First-principles data

clean TiN (100) facet, reaction [C6H6N]* + LaCp3 → C5H5* + [C6H6N]La(C5H5)2 (LaCp3 = tris(cyclopentadienyl)lanthanum) at a full inhibitor layer of aniline (bound by aniline → C6H6N* + ½ H2; 4.5 per nm²), 1.78 nm² of surface per supercell | r2SCAN+rVV10 (remark: not checked against measurements; an inhibitor lifts off the surface, over an unknown barrier; from a constrained structure, not a true saddle; its electronic state is in doubt) | transition-state energy relative to the separated reactants: 2.30 eV | surface reaction barrier starting from the adsorbed state: 3.12 eV
Cu(111) (clean surface), reaction [C4H9S]* + Co(CO)3(NO) → [C4H9S]Co(CO)2(NO)* + CO at a full inhibitor layer of butanethiol (bound by BuSH → C4H9S* + ½ H2; 6.1 per nm²), A = 1.48 nm², P = 10 Pa | transition-state theory on optB88-vdW//r2SCAN+rVV10 (remark: not checked against measurements; from a constrained structure, not a true saddle; with estimated vibrations) | common logarithm of the forward reaction rate coefficient (per second, from the adsorbed state) at 250 °C: -24.5
Mo(110) (clean surface), MoF6 adsorbed on a full inhibitor layer of 3-hexyne (bound by hexyne → C6H9* + ½ H2; 3.3 per nm²), A = 1.54 nm², P = 10 Pa | transition-state theory on r2SCAN+rVV10 (remark: not checked against measurements; it binds more strongly between the inhibitors; the adsorbed precursor is ionized, so this holds only at about one per cell; with estimated vibrations) | log10 of the equilibrium fractional coverage by the intact molecule at 400 °C, ignoring reactions: -1.1
W(110) (clean surface), reaction C8H10N* + H2O → PhNMe2 + OH* at a full inhibitor layer of N,N-dimethylaniline (bound by PhNMe2 → C8H10N* + ½ H2; 2.0 per nm²), 1.48 nm² of surface per supercell | r2SCAN+rVV10 (remark: this method missed its lab check on layers' densities and losses; a higher saddle may lie on the way; a lower path may exist) | surface reaction barrier starting from the adsorbed state: 1.33 eV | transition-state energy relative to the separated reactants: 1.07 eV
amorphous HfO2 with 6.7 OH per nm², reaction O-H* + HfCp(OMe)3 → O-Hf(C5H5)(OMe)2* + MeOH (HfCp(OMe)3 = (cyclopentadienyl)trimethoxohafnium) at a full inhibitor layer of butanethiol (bound by BuSH + OH* → C4H9S* + H2O; 3.3 per nm²), 1.19 nm² cell | HSE06-D3(BJ)//r2SCAN+rVV10 (remark: not checked against measurements; a surface atom is drawn up, over an unknown barrier; one patch of a glass that a learned potential made) | ΔE_r for forming the adsorbed products from the non-interacting reactants: 0.06 eV | reaction energy from the separated reactants to the separated products: 0.62 eV
Ru(0001) (clean surface), reaction Ru(tmm)(CO)3 → Ru(tmm)(CO)2* + CO* (Ru(tmm)(CO)3 = tricarbonyl(trimethylenemethane)ruthenium) at a full inhibitor layer of benzenethiol (bound by PhSH → C6H5S* + ½ H2; 1.9 per nm²), 1.57 nm² of surface per supercell | optB88-vdW//r2SCAN+rVV10 (remark: not checked against measurements; the inhibitors move aside, over an unknown barrier; the top may be a constrained point on the way into the layer) | transition-state energy relative to the separated reactants: 0.10 eV | change in transition-state energy due to the inhibitor (inhibited − uninhibited, most favorable site on each): 3.25 eV
Co native oxide surface model: wurtzite CoO(0001), 5.7 OH/nm², all bridging, H2O adsorbed on a full inhibitor layer of ethanol (bound by EtOH + OH* → C2H5O* + H2O; 5.7 per nm²), 1.40 nm² of surface per supercell | rev-vdW-DF2//r2SCAN+rVV10 (remark: r2SCAN+rVV10 missed its lab check on layers' densities and losses; includes a rearrangement of the surface; the reference surface relaxed to a lower form; this method nearly closes the oxide's gap) | non-dissociative adsorption energy (negative if bound): -0.74 eV
amorphous SiO₂ dried to 1.4 free OH per nm², with strained Si atoms exposed, reaction Hf(MeCp)2Me(OMe) → Hf(MeCp)2(OMe)* + Me* (opening one of the surface's Si-O bonds; Hf(MeCp)2Me(OMe) = methoxo(methyl)bis(methylcyclopentadienyl)hafnium), A = 1.45 nm², P = 10 Pa | transition-state theory on optB88-vdW//r2SCAN+rVV10 (remark: r2SCAN+rVV10 missed its lab check on sticking probabilities; a higher saddle may lie on the way; one patch of a glass that a learned potential made; the slab has a lower form) | log10(net TOF / s⁻¹) at 150 °C, without competing reactions: 1.8 | log10(net TOF / s⁻¹) at 250 °C, without competing reactions: 3.7 | log10(net TOF / s⁻¹) at 350 °C, without competing reactions: 3.9 | log10(net TOF / s⁻¹) at 450 °C, without competing reactions: 3.1
bare C54-TiSi2(001), reaction C6H9* + H2 → hexyne + H* at a full inhibitor layer of 3-hexyne (bound by hexyne → C6H9* + H*; 2.6 per nm²), 1.57 nm² cell | rev-vdW-DF2//r2SCAN+rVV10 (remark: r2SCAN+rVV10 missed its lab check on layers' densities and losses; other bonds change too; the slab has a lower form) | ΔE_r for forming the adsorbed products from the non-interacting reactants: -0.29 eV | reaction energy from the separated reactants to the separated products: 1.70 eV | desorption energy E_des of the gas-phase product: 2.00 eV
bare CoSi2(111), ending in a Si-Co-Si trilayer, reaction Ru(tmm)(CO)3 → Ru(tmm)(CO)2* + CO* (with further changes of bonds; Ru(tmm)(CO)3 = tricarbonyl(trimethylenemethane)ruthenium), 1.10 nm² cell, gas at 10 Pa | transition-state theory on r2SCAN+rVV10 (remark: this method missed its lab check on sticking probabilities; a higher saddle may lie on the way; a lower path may exist; a lower, reacted state exists; other bonds change too) | log10 of the reverse rate constant in s⁻¹ at 250 °C: 1.8
amorphous Si₃N₄ surface with 4.3 NH₂ nm⁻² and 4.3 NH nm⁻², bis(ethylcyclopentadienyl)ruthenium adsorbed on a full inhibitor layer of phenol (bound by phenol → C6H5O* + H*; 1.7 per nm²), A = 1.16 nm², P = 10 Pa | transition-state theory on ωB97M-V//r2SCAN+rVV10 (remark: not checked against measurements; one patch of a glass that a learned potential made; the slab has a lower form; with estimated vibrations) | log10 of the equilibrium fractional coverage by the intact molecule at 250 °C, ignoring reactions: -3.6
disordered RuO₂ layer on Ru(0001), with 3.8 OH per nm² (a model of ruthenium's native oxide), reaction [C4H9S]* + MoCl5 → Cl* + [C4H9S]MoCl4 at a full inhibitor layer of butanethiol (bound by BuSH + OH* → C4H9S* + H2O; 3.8 per nm²), less one molecule per cell,, A = 1.57 nm², P = 10 Pa | transition-state theory on r2SCAN+rVV10 (remark: not checked against measurements; from a constrained structure, not a true saddle; its electronic state is in doubt; one patch of a glass that a learned potential made; the adsorbed precursor is ionized, so this holds only at about one per cell; the reference layer relaxed to a lower form; with estimated vibrations) | log10(net TOF / s⁻¹) at 250 °C, without competing reactions: 2.5 | log10(net TOF / s⁻¹) at 400 °C, without competing reactions: 3.1 | log10(net TOF / s⁻¹) at 550 °C, without competing reactions: 2.9
Si(100)-(2×1) with one Si–OH and one Si–H per dimer and all Si–OH sites along the same edge of the row, reaction O-H* + HfCl4 → O-HfCl3* + HCl at a full inhibitor layer of (dimethylamino)trimethylsilane (bound by SiMe3(NMe2) + H* → SiC3H9* + C2H7N; 3.4 per nm²), less one molecule per cell,, A = 1.18 nm², P = 10 Pa | transition-state theory on ωB97M-V//r2SCAN+rVV10 (remark: not checked against measurements; from a constrained structure, not a true saddle; with estimated vibrations) | log10(net TOF / s⁻¹) at 150 °C, without competing reactions: -0.7 | log10(net TOF / s⁻¹) at 250 °C, without competing reactions: -0.4 | log10(net TOF / s⁻¹) at 350 °C, without competing reactions: -0.5